Simulation summary

formula	symmetry	theory	result
Pd4SnSb12	Im-3	r2SCAN+rVV10	unscreened plasma energy of free electrons 3.83 eV; lowest plasmon 15.51 eV; plasmonic quality −ε1/ε2 at 633 nm 0.08; sunlight absorbed by an opaque piece 35 %; daylight through a 10 nm film 16 %; mean interband ε2 from 800 to 2500 nm 54
CuAuZn4	C2/m, #12	r²SCAN	unscreened plasma energy of free electrons 8.54 eV; least unscreened plasma energy over polarisations 8.03 eV; lowest plasmon 11.73 eV; plasmonic quality −ε1/ε2 at 633 nm 1.1; sunlight absorbed by an opaque piece 21 %; daylight through a 10 nm film 21 %
Fe2C (diiron carbide)	Pnnm, #58	r²SCAN	unscreened plasma energy of free electrons 3.90 eV; least unscreened plasma energy over polarisations 3.56 eV; lowest plasmon 12.73 eV; sunlight absorbed by an opaque piece 44 %; daylight through a 10 nm film 23 %; width of hyperbolic range 0.00 eV
HfCuSi	P4/nmm, #129	r²SCAN	unscreened plasma energy of free electrons 5.10 eV; lowest plasmon 18.36 eV; sunlight absorbed by an opaque piece 49 %; daylight through a 10 nm film 28 %; width of hyperbolic range 0.00 eV; mean interband ε2 from 800 to 2500 nm 17
Mg4RhPt2Au	R-3m, #166	r²SCAN	unscreened plasma energy of free electrons 6.47 eV; least unscreened plasma energy over polarisations 6.34 eV; lowest plasmon 15.10 eV; plasmonic quality −ε1/ε2 at 633 nm 0.62; sunlight absorbed by an opaque piece 28 %; daylight through a 10 nm film 27 %
ScNiRhIr	Pmmm	r²SCAN	unscreened plasma energy of free electrons 5.70 eV; least unscreened plasma energy over polarisations 5.27 eV; lowest plasmon 11.76 eV; plasmonic quality −ε1/ε2 at 633 nm 0.29; sunlight absorbed by an opaque piece 33 %; daylight through a 10 nm film 20 %
Cu3Ni4ZrO12	Im-3, #204	r2SCAN+U	unscreened plasma energy of free electrons 1.67 eV; sunlight absorbed by an opaque piece 62 %; daylight through a 10 nm film 64 %; mean interband ε2 from 800 to 2500 nm 13
Sc3Cu4Ge2	P-62m, #189	r²SCAN	unscreened plasma energy of free electrons 3.97 eV; least unscreened plasma energy over polarisations 3.46 eV; lowest plasmon 15.39 eV; sunlight absorbed by an opaque piece 47 %; daylight through a 10 nm film 24 %; width of hyperbolic range 0.00 eV
InSn3Te4	P4/mmm, #123	r2SCAN+rVV10	unscreened plasma energy of free electrons 2.65 eV; least unscreened plasma energy over polarisations 1.95 eV; lowest plasmon 14.54 eV; interband onset 0.39 eV; plasmonic quality −ε1/ε2 at 633 nm 0.22; sunlight absorbed by an opaque piece 34 %
Cs3Bi2	C2/c, #15	r2SCAN+rVV10	unscreened plasma energy of free electrons 0.63 eV; least unscreened plasma energy over polarisations 0.52 eV; lowest plasmon 7.35 eV; sunlight absorbed by an opaque piece 76 %; daylight through a 10 nm film 69 %; width of hyperbolic range 0.00 eV
Sc6Ir5Cu	Cmmm, #65	r²SCAN	unscreened plasma energy of free electrons 3.75 eV; least unscreened plasma energy over polarisations 3.24 eV; lowest plasmon 12.89 eV; plasmonic quality −ε1/ε2 at 633 nm 0.53; sunlight absorbed by an opaque piece 39 %; daylight through a 10 nm film 40 %
CaLa3Sn12	P4/mmm, #123	r²SCAN	unscreened plasma energy of free electrons 6.15 eV; lowest plasmon 13.39 eV; plasmonic quality −ε1/ε2 at 633 nm 0.95; sunlight absorbed by an opaque piece 24 %; daylight through a 10 nm film 20 %; width of hyperbolic range 0.00 eV
NaCePdSe3	P21/m, #11	r2SCAN+rVV10	unscreened plasma energy of free electrons 1.53 eV; least unscreened plasma energy over polarisations 0.37 eV; lowest plasmon 15.21 eV; sunlight absorbed by an opaque piece 70 %; daylight through a 10 nm film 54 %; width of hyperbolic range 0.12 eV
BaPtAuAs2	P4/nmm	r²SCAN	unscreened plasma energy of free electrons 3.88 eV; least unscreened plasma energy over polarisations 2.69 eV; lowest plasmon 12.46 eV; sunlight absorbed by an opaque piece 47 %; daylight through a 10 nm film 35 %; width of hyperbolic range 0.00 eV
Zr4NiPd	Cmmm, #65	r²SCAN	unscreened plasma energy of free electrons 4.44 eV; least unscreened plasma energy over polarisations 4.28 eV; lowest plasmon 13.41 eV; plasmonic quality −ε1/ε2 at 633 nm 0.28; sunlight absorbed by an opaque piece 38 %; daylight through a 10 nm film 21 %
Rh2ZrGe	Cmcm, #63	r²SCAN	unscreened plasma energy of free electrons 3.83 eV; least unscreened plasma energy over polarisations 3.14 eV; lowest plasmon 17.76 eV; sunlight absorbed by an opaque piece 47 %; daylight through a 10 nm film 23 %; width of hyperbolic range 0.00 eV
Ag3InGa2	Pmmn	r²SCAN	unscreened plasma energy of free electrons 6.87 eV; least unscreened plasma energy over polarisations 6.28 eV; lowest plasmon 10.81 eV; plasmonic quality −ε1/ε2 at 633 nm 0.73; sunlight absorbed by an opaque piece 23 %; daylight through a 10 nm film 16 %
Y3SiTe2	Immm	r2SCAN+rVV10	unscreened plasma energy of free electrons 3.68 eV; least unscreened plasma energy over polarisations 3.26 eV; lowest plasmon 1.08 eV; width of clear window above plasmon 0.04 eV; sunlight absorbed by an opaque piece 62 %; daylight through a 10 nm film 42 %
LaMgZn2Si2	P-3m1	r²SCAN	unscreened plasma energy of free electrons 5.02 eV; least unscreened plasma energy over polarisations 3.52 eV; lowest plasmon 13.92 eV; sunlight absorbed by an opaque piece 44 %; daylight through a 10 nm film 22 %; width of hyperbolic range 0.00 eV
La4In3Sn	I4/mmm, #139	r²SCAN	unscreened plasma energy of free electrons 3.23 eV; lowest plasmon 11.78 eV; plasmonic quality −ε1/ε2 at 633 nm 0.38; sunlight absorbed by an opaque piece 39 %; daylight through a 10 nm film 26 %; width of hyperbolic range 0.00 eV
Pd2Ge	I4/mmm	r²SCAN	unscreened plasma energy of free electrons 6.77 eV; least unscreened plasma energy over polarisations 5.67 eV; lowest plasmon 12.73 eV; plasmonic quality −ε1/ε2 at 633 nm 0.49; sunlight absorbed by an opaque piece 34 %; daylight through a 10 nm film 36 %
Li4Pd2TlGe	P-4m2	r²SCAN	unscreened plasma energy of free electrons 6.11 eV; least unscreened plasma energy over polarisations 5.62 eV; lowest plasmon 11.85 eV; plasmonic quality −ε1/ε2 at 633 nm 3.2; sunlight absorbed by an opaque piece 21 %; daylight through a 10 nm film 60 %
La6PtAg5	Cmmm, #65	r²SCAN	unscreened plasma energy of free electrons 3.86 eV; least unscreened plasma energy over polarisations 3.46 eV; lowest plasmon 10.75 eV; plasmonic quality −ε1/ε2 at 633 nm 0.14; sunlight absorbed by an opaque piece 41 %; daylight through a 10 nm film 32 %
Co4Cu	I4/m, #87	r²SCAN	unscreened plasma energy of free electrons 7.17 eV; least unscreened plasma energy over polarisations 7.04 eV; lowest plasmon 11.86 eV; plasmonic quality −ε1/ε2 at 633 nm 0.44; sunlight absorbed by an opaque piece 29 %; daylight through a 10 nm film 22 %